| compound | symmetry | functional | result |
|---|---|---|---|
| hexagonal Co3VNb2 | P63/mmc, #194 | DFT-r2SCAN | states at the Fermi level per eV per atom of its element (Nb 4d) 1.00; states at the Fermi level per eV per atom of its element (V 3d) 0.74; states at the Fermi level per eV per atom of its element (Co 3d) 0.79 |
| triclinic TiIn2RbI6 | P1, #1 | DFT-HSE06 | theoretical band gap 1.7 eV |
| monoclinic Na2SHI | P21/m, #11 | DFT-r2SCAN | distance to the next valence band 0.00 eV |
| triclinic C10H24AlN3 | P-1, #2 | r²SCAN+rVV10 | mean Bader basin volume (N) 10.3 Å³; mean Bader basin volume (H) 6.7 Å³; mean Bader basin volume (Al) 4.7 Å³; mean Bader basin volume (C) 9.4 Å³ |
| Nb2PtSi2 | C2/m | DFT-r2SCAN | permittivity at 633 nm (ε1) 4.7; permittivity at 633 nm (ε2) 21 |
| YbCdGe | P-62m | DFT-r2SCAN | field gradient Vzz (Cd) -3.75 ×10²¹ V/m²; field gradient's asymmetry (Cd) 0.28 |
| HfZr2InC | P4/mmm | DFT-r2SCAN | elastic constant (C11) 270 GPa; elastic constant (C12) 74.5 GPa; elastic constant (C13) 78.5 GPa; elastic constant (C33) 290 GPa; elastic constant (C44) 75.1 GPa; elastic constant (C66) 62.8 GPa |
| monoclinic AlCuSeS | Cc, #9 | DFT-r2SCAN | gap slope with pressure 71.2 meV/GPa; theoretical gap slope with log volume -5.66 eV; theoretical least direct gap slope with log volume -5.66 eV; hydrostatic bulk modulus 79.6 GPa |
| K2ReOBr5 | I4mm | r²SCAN+rVV10 | energy of formation -1.3 eV/atom |
| monoclinic HfRb2Br4Cl2 | C2/m, #12 | r²SCAN+rVV10 | quadrupole coupling size (Hf) 1003 MHz; highest NQR line (Hf) 215 MHz; field gradient Vzz (Br) 12.1 ×10²¹ V/m²; field gradient's asymmetry (Br) 0.17; quadrupole coupling size (Br) 90.3 MHz; highest NQR line (Br) 45.4 MHz |
| orthorhombic ZnRuY3 | Fmmm, #69 | DFT-r2SCAN | shear modulus 16.5 GPa; Young's modulus 45.5 GPa; Poisson ratio 0.38; density 6.04 g/cm³; hydrostatic bulk modulus 61.5 GPa; universal anisotropy index 6.2 |
| monoclinic AgTlTe3 | C2/c, #15 | r²SCAN+rVV10 | nearest neighbours (Ag–Te) 2.68 Å; nearest neighbours (Te–Te) 2.85 Å; nearest neighbours (Tl–Ag) 3.04 Å |
| triclinic C9H18F3O3STe2 | P-1, #2 | r²SCAN+rVV10 | electrons per atom (filled shells, F 2p) 5.1; band centre from the valence band top (filled shells, F 2p) -6.86 eV |
| rhombohedral W7Ta | R-3m, #166 | DFT-r2SCAN | interband ε2 (0.5 eV) 35; interband ε2 (0.75 eV) 24; interband ε2 (1 eV) 24; interband ε2 (1.25 eV) 30; interband ε2 (1.5 eV) 30; interband ε2 (2 eV) 24 |
| Cs2InAlSe4 | C2 | r²SCAN+rVV10 shifted to the HSE06 gap | onset of direct absorption at 1 per μm 3.56 eV; theoretical onset above band gap 0.27 eV; onset of direct absorption at 10 per μm 3.98 eV; direct absorption at 589 nm 0.00 per μm; efficiency of an ideal solar cell 0.5 μm thick by direct absorption 1.0 % |
| monoclinic Sn2Au8Si | C2/m, #12 | DFT-r2SCAN | resistivity times mean free path along worst axis 16.3 ×10⁻¹⁶ Ω m² |
| orthorhombic PtCoHf2 | Cmcm, #63 | DFT-r2SCAN | log moment slope with log volume 1.31; hydrostatic bulk modulus 169 GPa |
| cubic PaGdBa2O6 | Fm-3m, #225 | DFT-HSE06 | theoretical band gap 5.3 eV |
| cubic Co4Mn3Ti | Im-3m, #229 | DFT-r2SCAN | interband ε2 (0.5 eV) 22; interband ε2 (0.75 eV) 22; interband ε2 (1 eV) 22; interband ε2 (1.25 eV) 17; interband ε2 (1.5 eV) 15; interband ε2 (2 eV) 17 |
| orthorhombic Ni3FeB2 | Fmm2, #42 | DFT-r2SCAN | colour CIELAB (L*) 79; colour CIELAB (a*) 1; colour CIELAB (b*) -1; colour CIELAB (C*) 1 |
| orthorhombic Zn6AgCu5 | Cmmm, #65 | DFT-r2SCAN | volume 13 Å³/atom |
| cubic CrRb2Br6 | Fm-3m, #225 | r²SCAN+U+rVV10 | largest spin moment within a sphere 2.88 μB |
| FrAmO2(NO3)3 | R-3c | DFT-r2SCAN | energy above hull 0.0 meV/atom; density 4.21 g/cm³; formation energy with spin-orbit coupling -1.083 eV/atom |
| monoclinic MgSbF5 | P21/c, #14 | r²SCAN shifted to the HSE06 gap | onset of direct absorption at 1 per μm 6.20 eV; theoretical onset above band gap 0.60 eV; onset of direct absorption at 10 per μm 6.46 eV; direct absorption at 589 nm 0.00 per μm; efficiency of an ideal solar cell 0.5 μm thick by direct absorption 0.0 % |